HgAsP [R3m] by HSE06 (remark: doubtful) -> calculated band gap 0.4 eV
MnIr4CuGa2 [P4/mmm] by PBEsol -> net moment 0.0 μB/atom
Hg4ZnS4Se [R3m] by Stillinger-Weber (force field) -> volume 25 Å³/atom
Sc2O [P63mc] by SevenNet-l3i5 (machine-learned potential) -> energy of formation -1.9 eV/atom
B2NSb [P3m1] by r²SCAN+rVV10 -> energy of formation 0.8 eV/atom
AsSO [I4/mmm] by r²SCAN -> energy of formation -0.4 eV/atom
Cd2Zn3STe4 [R3m] by Stillinger-Weber (force field) -> lowest optical phonon at the zone centre (negative if imaginary) 32.80 cm⁻¹
ordered Hf0.25Ti0.75O2 [Cm], +2% (100) biaxial strain, out-of-plane dimension fixed by r²SCAN -> mean distance to the nearest neighbour 1.945 Å, shortest distance from Hf to its first shell of neighbours 2.026 Å, longest distance from Hf to its first shell of neighbours 2.122 Å